Q: What does r2SCAN give for BrF3 (Cmc21)?
A: The magnetic moment is 0.00 Bohr magnetons per atom.

Q: What does r2SCAN give for KYHgSn (No. 216)?
A: The magnetic moment is 0.00 Bohr magnetons per atom.

Task: estimate the r2SCAN+U result for Tl2MnO3 (No. 11).
Answer: magnetic moment 0.00 Bohr magnetons per atom

Task: estimate the r2SCAN result for SrCaMo2O6 (No. 26).
Answer: magnetic moment 0.00 Bohr magnetons per atom

Q: What does r2SCAN+rVV10 give for ditellurium bromide (No. 8)?
A: The magnetic moment is 0.00 Bohr magnetons per atom.

Q: What does r2SCAN give for ScZrBi (No. 139)?
A: The magnetic moment is 0.00 Bohr magnetons per atom.

Task: estimate the r2SCAN+D4 result for Hf2S (P63/mmc).
Answer: magnetic moment 0.00 Bohr magnetons per atom

Q: What does r2SCAN+rVV10 give for Cs3Ca2Br7 (No. 139)?
A: The magnetic moment is 0.00 Bohr magnetons per atom.

Task: estimate the r2SCAN result for Na2CdPb (No. 63).
Answer: magnetic moment 0.00 Bohr magnetons per atom

Q: What does r2SCAN+U give for CoF2 (P-3m1)?
A: The magnetic moment is 0.50 Bohr magnetons per atom.

Q: What does r2SCAN give for Li2AuBi (No. 194)?
A: The magnetic moment is 0.00 Bohr magnetons per atom.

Q: What does r2SCAN+rVV10 give for LuSF (No. 129)?
A: The magnetic moment is 0.00 Bohr magnetons per atom.

Q: What does r2SCAN give for HfRuPt2 (P4/mmm)?
A: The magnetic moment is 0.00 Bohr magnetons per atom.

Task: estimate the r2SCAN result for KOsO3 (No. 166).
Answer: magnetic moment 0.00 Bohr magnetons per atom

Task: estimate the vdW-DF-cx result for yttrium oxyiodide (No. 129).
Answer: magnetic moment 0.00 Bohr magnetons per atom

Task: estimate the r2SCAN+rVV10 result for RbMn2AlO6 (No. 162) (remark: the magnetic order is undecided).
Answer: magnetic moment 0.60 Bohr magnetons per atom

Q: What does r2SCAN give for Co2O(PO4) (P4122)?
A: The magnetic moment is 0.00 Bohr magnetons per atom.

Task: estimate the r2SCAN result for Au3SbS3 (R3c).
Answer: magnetic moment 0.00 Bohr magnetons per atom

Q: What does r2SCAN+rVV10 give for Tl2CuNbS4 (Fddd)?
A: The magnetic moment is 0.00 Bohr magnetons per atom.

Q: What does r2SCAN give for AgO (P21/c)?
A: The magnetic moment is 0.00 Bohr magnetons per atom.

Task: estimate the r2SCAN result for PdF2 (I41/amd).
Answer: magnetic moment 0.00 Bohr magnetons per atom

Task: estimate the r2SCAN result for Zr4PtGa12 (Im-3m).
Answer: magnetic moment 0.00 Bohr magnetons per atom

Task: estimate the PBE result for V2CP MAX phase (No. 194).
Answer: magnetic moment 0.00 Bohr magnetons per atom

Q: What does r2SCAN give for Na4PtO4 (No. 12)?
A: The magnetic moment is 0.00 Bohr magnetons per atom.